Relaxed structures from a DFT study of these cases:
- bulk polar (Pca21) HfO2; stress-free
- bulk bcc Mo; stress-free
- a shorted capacitor of polar (Pca21) HfO2 (001) between Mo(110) electrodes; 8 cation planes thick, bcc Mo strained to fit the film, abrupt single-domain model

They can include metastable forms, forms that only their symmetry keeps from distorting, and reference structures, such as a clean host or a free molecule. Many lattices were held, and may come from another functional. Learned potentials proposed many of the starting structures, and made any amorphous part.

A periodic stack of film and electrode (3 H, 48 Hf, 55 Mo and 99 O atoms), relaxed in r2SCAN+rVV10 with its third lattice vector free:
205
Lattice="5.2214 0 0 0 15.0354 0 2.6142 -0.9544 31.7602" pbc="T T T"
Hf 5.102 9.973 0.033
O 0.822 6.584 0.547
O 3.392 0.944 0.649
O 3.395 10.96 0.645
O 0.789 1.535 0.703
O 3.472 5.967 0.771
O 0.848 11.56 0.789
O 1.464 8.931 1.075
O 4.011 13.536 1.129
O 1.407 14.022 1.142
O 4.01 3.512 1.155
O 1.404 4.005 1.157
O 4.06 8.576 1.195
Hf 2.808 -0.066 2.415
Hf 0.202 2.571 2.432
Hf 0.215 7.535 2.401
Hf 2.789 9.951 2.431
Hf 2.824 4.882 2.466
Hf 5.422 12.627 2.456
O 1.957 6.594 3.131
O 4.539 10.924 3.142
O 4.56 0.89 3.154
O 1.955 1.606 3.163
O 4.575 5.893 3.179
O 1.935 11.615 3.2
O 1.225 8.941 3.643
O 3.876 3.538 3.704
O 1.259 3.944 3.698
O 3.841 8.572 3.683
O 3.852 13.586 3.684
O 1.254 13.985 3.691
Hf 2.474 7.595 4.944
Hf 5.075 9.925 4.94
Hf 5.076 -0.097 4.96
Hf 2.472 2.579 4.971
Hf 5.092 4.908 4.976
Hf 2.47 12.613 4.969
O 3.33 0.88 5.666
O 0.716 1.604 5.659
O 3.33 5.896 5.653
O 0.729 6.613 5.663
O 3.337 10.909 5.663
O 0.715 11.625 5.661
O 4.027 3.546 6.222
O 1.419 3.951 6.221
O 4.03 8.556 6.212
O 1.421 8.967 6.2
O 4.027 13.568 6.221
O 1.411 13.978 6.221
Hf 2.813 -0.107 7.481
Hf 5.422 2.577 7.479
Hf 2.813 4.922 7.476
Hf 5.431 7.605 7.473
Hf 2.818 9.927 7.475
Hf 5.424 12.6 7.481
O 4.564 0.875 8.175
O 1.961 1.606 8.161
O 4.573 5.898 8.16
O 1.953 6.62 8.189
O 4.567 10.896 8.174
O 1.959 11.632 8.167
O 3.871 3.552 8.729
O 1.262 3.951 8.728
O 3.873 8.554 8.744
O 1.261 8.97 8.748
O 3.867 13.561 8.747
O 1.259 13.975 8.743
Hf 5.071 -0.116 9.998
Hf 2.479 2.577 9.98
Hf 5.096 4.922 9.977
Hf 2.469 7.619 10.009
Hf 5.072 9.927 10.009
Hf 2.456 12.605 10.006
O 3.326 0.876 10.691
O 5.929 1.609 10.651
O 3.339 5.903 10.67
O 5.951 6.615 10.721
O 3.304 10.885 10.675
O 5.912 11.651 10.665
O 4.037 3.56 11.23
O 1.423 3.948 11.235
O 4.019 8.55 11.278
O 1.407 8.977 11.29
O 4.006 13.559 11.27
O 1.395 13.986 11.27
Hf 2.815 -0.117 12.523
Hf 5.419 2.552 12.467
Hf 2.813 4.932 12.464
Hf 5.44 7.614 12.536
Hf 2.821 9.956 12.538
Hf 5.42 12.607 12.528
O 1.962 1.614 13.147
O 4.607 10.858 13.14
O 1.978 11.691 13.132
O 4.573 0.86 13.19
O 4.56 5.903 13.235
O 1.993 6.639 13.213
O 3.855 3.545 13.725
O 1.261 3.941 13.74
O 3.912 8.544 13.806
O 1.281 8.992 13.841
O 3.868 13.547 13.808
O 1.261 14.007 13.808
Hf 5.036 -0.137 15.048
Hf 2.44 2.567 14.989
Hf 5.07 4.815 14.974
Hf 2.475 7.678 15.039
Hf 5.025 9.978 15.069
Hf 2.391 12.64 15.067
O 3.178 10.837 15.493
O 3.266 0.827 15.642
O 6.132 6.476 15.638
O 5.803 11.74 15.565
O 5.894 1.62 15.669
O 3.624 6.098 15.986
O 3.918 3.538 16.206
O 1.367 3.964 16.289
O 3.901 8.62 16.356
O 6.491 8.9 16.397
O 3.866 13.519 16.361
O 6.487 14.03 16.403
Hf 5.241 7.346 17.261
Hf 5.409 2.573 17.518
Hf 2.734 10.033 17.522
Hf 2.819 -0.057 17.553
Hf 2.818 4.924 17.557
Hf 5.343 12.604 17.579
O 4.576 10.761 17.874
O 1.924 11.784 17.882
O 3.767 1.587 18.144
O 6.42 0.984 18.353
O 6.54 6.085 18.374
O 4.434 4.153 18.547
O 3.877 6.653 18.546
H 2.294 8.468 18.616
O 1.702 3.508 18.81
O 4.558 14.249 18.755
H 5.416 8.766 18.89
H 2.273 13.539 19.132
Mo 6.368 -0.418 20.066
Mo 5.622 4.999 20.144
Mo 4.558 10.435 20.087
Mo 1.751 11.739 20.131
Mo 3.765 0.822 20.234
Mo 3.347 3.494 20.25
Mo 2.583 6.418 20.214
Mo 6.267 2.146 20.305
Mo 4.945 7.696 20.283
Mo 2.204 9.093 20.283
Mo 4.009 13.02 20.349
Mo 7.014 4.278 22.32
Mo 4.139 5.605 22.347
Mo 5.546 12.451 22.345
Mo 5.097 0.124 22.412
Mo 2.269 1.479 22.364
Mo 4.673 2.878 22.351
Mo 6.458 6.997 22.397
Mo 3.616 8.345 22.38
Mo 5.97 9.745 22.39
Mo 3.137 11.044 22.4
Mo 2.696 13.788 22.366
Mo 6.061 2.195 24.542
Mo 3.198 3.56 24.544
Mo 6.51 -0.56 24.574
Mo 3.674 0.801 24.557
Mo 5.55 4.919 24.559
Mo 2.698 6.275 24.569
Mo 5.074 7.657 24.56
Mo 2.222 9.029 24.591
Mo 4.579 10.396 24.578
Mo 6.963 11.752 24.577
Mo 4.12 13.098 24.573
Mo 5.078 0.114 26.708
Mo 2.262 1.5 26.717
Mo 4.62 2.859 26.71
Mo 3.626 8.305 26.749
Mo 6.967 4.237 26.754
Mo 4.131 5.623 26.764
Mo 6.491 6.923 26.793
Mo 6.002 9.676 26.774
Mo 3.177 11.096 26.81
Mo 5.547 12.448 26.798
Mo 2.694 13.791 26.803
Mo 6.009 2.064 28.779
Mo 3.287 3.593 28.77
Mo 4.709 10.329 28.829
Mo 6.48 -0.451 28.881
Mo 7.485 9.002 28.871
Mo 3.583 0.799 28.983
Mo 5.607 4.814 29.014
Mo 2.564 6.114 29.037
Mo 5.03 7.522 28.961
Mo 6.946 11.624 29.043
Mo 4.141 13.285 28.972
O 3.937 8.954 30.23
O 6.691 7.716 30.402
O 5.985 13.153 30.38
O 3.345 2.389 30.502
O 5.911 3.231 30.533
O 3.27 12.314 30.576
Hf 7.661 3.927 31.639
Hf 5.039 1.659 31.682
Hf 5.213 6.574 31.729
Hf 5.058 11.665 31.68
Hf 7.672 13.994 31.68

A periodic stack of film and electrode (3 H, 48 Hf, 55 Mo and 99 O atoms), relaxed in r2SCAN+rVV10 with its third lattice vector free:
205
Lattice="5.2214 0 0 0 15.0354 0 -2.0971 -2.5863 31.9179" pbc="T T T"
Hf 2.403 12.775 0.005
O 0.708 1.626 0.597
O 3.35 11.003 0.579
O 3.342 0.958 0.703
O 3.374 5.99 0.726
O 0.762 6.573 0.663
O 0.775 11.643 0.73
O 1.414 8.992 0.957
O 4 3.603 1.205
O 1.407 3.96 1.161
O 4.006 8.638 1.167
O 3.981 13.589 1.224
O 1.359 14.075 1.266
Hf 0.181 2.598 2.439
Hf 0.158 7.584 2.398
Hf 2.761 9.977 2.395
Hf 2.806 -0.036 2.519
Hf 2.774 4.936 2.483
Hf 0.188 12.636 2.515
O 1.911 6.647 3.138
O 4.502 10.939 3.118
O 4.562 0.911 3.173
O 1.93 1.656 3.158
O 4.52 5.936 3.175
O 1.933 11.668 3.17
O 1.197 9.004 3.594
O 3.838 3.572 3.718
O 1.218 3.987 3.704
O 3.801 8.608 3.671
O 3.857 13.602 3.742
O 1.25 14.02 3.754
Hf 2.438 7.623 4.944
Hf -0.182 9.948 4.937
Hf -0.16 -0.067 5.016
Hf 2.438 2.624 4.997
Hf -0.177 4.941 4.989
Hf 2.445 12.641 5.006
O 0.681 6.656 5.641
O 3.306 10.927 5.649
O 0.672 11.668 5.635
O 3.289 0.904 5.657
O 0.687 1.649 5.675
O 3.286 5.92 5.654
O 3.986 3.572 6.245
O 1.376 3.996 6.242
O 3.994 8.58 6.203
O 1.381 9.005 6.175
O 3.99 13.6 6.253
O 1.38 14.009 6.256
Hf 2.783 -0.064 7.514
Hf 0.177 2.623 7.514
Hf 2.787 4.945 7.507
Hf 0.171 7.623 7.473
Hf 2.784 9.946 7.472
Hf 0.172 12.632 7.501
O 1.938 11.667 8.147
O 4.549 0.901 8.167
O 1.936 1.654 8.179
O 4.549 5.91 8.161
O 1.933 6.662 8.151
O 4.538 10.918 8.156
O 3.841 8.576 8.731
O 1.231 9 8.72
O 3.849 3.569 8.766
O 1.241 3.995 8.771
O 3.847 13.594 8.758
O 1.233 14.009 8.757
Hf -0.171 -0.066 10.018
Hf 2.436 2.625 10.033
Hf -0.178 4.938 10.028
Hf 2.434 7.621 9.998
Hf -0.177 9.943 9.993
Hf 2.437 12.636 10.004
O 0.665 6.67 10.649
O 0.666 11.673 10.649
O 3.278 0.89 10.666
O 0.67 1.66 10.68
O 3.274 5.895 10.663
O 3.283 10.912 10.659
O 1.368 9.001 11.249
O 3.981 3.56 11.29
O 1.368 3.997 11.304
O 3.982 8.571 11.255
O 3.979 13.59 11.27
O 1.375 14.012 11.264
Hf 2.786 -0.065 12.522
Hf 0.187 2.618 12.548
Hf 2.801 4.948 12.547
Hf 0.175 7.611 12.514
Hf 2.785 9.939 12.503
Hf 0.172 12.631 12.501
O -0.64 0.856 13.136
O -0.629 5.856 13.128
O 1.971 6.705 13.113
O -0.672 10.903 13.149
O 1.94 11.677 13.138
O 1.969 1.681 13.159
O 1.248 -1.027 13.771
O 3.882 3.542 13.815
O 3.848 8.561 13.778
O 1.238 9.017 13.777
O 3.86 13.568 13.797
O 1.271 4.01 13.853
Hf -0.181 -0.102 15
Hf 2.394 7.656 15.016
Hf -0.209 9.946 15.014
Hf 2.419 12.593 14.998
Hf 2.435 2.634 15.055
Hf -0.183 4.94 15.059
O 3.216 5.87 15.498
O 0.617 6.722 15.507
O 3.274 0.857 15.57
O 0.646 1.676 15.575
O 3.217 10.853 15.604
O 0.624 11.673 15.635
O 1.351 -1.114 16.29
O 3.918 3.615 16.34
O 3.932 8.541 16.33
O 1.265 9.058 16.339
O 3.919 13.613 16.367
O 1.322 3.939 16.483
Hf 2.705 -0.059 17.488
Hf 0.045 2.498 17.488
Hf 2.782 5.094 17.46
Hf 0.172 7.607 17.49
Hf 0.13 12.635 17.507
Hf 2.8 9.827 17.55
O -0.492 5.733 17.79
O 2.104 6.966 17.767
O 0.844 0.702 17.946
O 3.404 1.758 17.984
O -1.061 11.165 18.025
O 1.53 11.303 18.346
Mo -0.322 5.685 19.927
Mo 2.165 7.238 19.899
Mo 0.756 0.272 19.963
Mo 3.24 1.741 20.046
Mo 1.401 12.672 20.05
Mo 3.697 -1.024 20.131
Mo -0.769 8.541 20.096
Mo 1.532 9.901 20.07
Mo -1.13 11.291 20.149
Mo 2.634 4.414 20.24
Mo 0.288 3.092 20.283
Mo 2.179 -0.331 22.244
Mo 3.598 6.5 22.206
Mo 0.739 7.824 22.185
Mo 3.09 9.209 22.221
Mo 0.272 10.602 22.221
Mo 2.646 11.96 22.238
Mo -0.17 -1.692 22.266
Mo -0.667 1.006 22.283
Mo 1.704 2.34 22.295
Mo -1.152 3.757 22.301
Mo 1.215 5.164 22.258
Mo 3.602 -1.043 24.437
Mo 2.662 4.456 24.434
Mo -0.207 5.812 24.415
Mo 2.163 7.189 24.399
Mo -0.679 8.553 24.396
Mo 1.697 9.9 24.4
Mo -1.146 11.268 24.425
Mo 1.227 12.633 24.439
Mo 0.754 0.333 24.467
Mo 3.134 1.696 24.468
Mo 0.286 3.063 24.459
Mo -0.22 -1.725 26.632
Mo 1.239 5.093 26.626
Mo -1.599 6.52 26.598
Mo 0.79 7.898 26.58
Mo 3.124 9.216 26.608
Mo 0.283 10.575 26.636
Mo 2.622 11.93 26.624
Mo 2.143 -0.359 26.653
Mo -0.694 1.019 26.676
Mo 1.698 2.421 26.652
Mo -1.153 3.721 26.697
Mo -0.197 5.893 28.631
Mo -1.615 -1.097 28.734
Mo 0.788 0.281 28.73
Mo 2.176 7.166 28.684
Mo -1.159 11.203 28.659
Mo 2.681 4.609 28.837
Mo 3.001 1.622 28.9
Mo 0.264 2.968 28.868
Mo -0.607 8.405 28.888
Mo 1.641 9.968 28.878
Mo 1.334 12.57 28.935
O -0.002 -1.078 30.088
O 2.055 3.17 30.117
O -0.586 4.499 30.089
O 2.804 8.587 30.082
H 2.529 -1.623 30.183
H -0.44 7.092 30.237
H 0.42 9.119 30.194
O -0.756 1.783 30.469
O 1.868 0.767 30.586
O 2.003 5.946 30.555
O 1.519 11.279 30.61
O -1.082 11.19 30.703
Hf 0.438 4.994 31.841
Hf 2.917 7.463 31.836
Hf 0.386 0.019 31.859
Hf 2.953 2.32 31.865
Hf 2.957 12.321 31.906
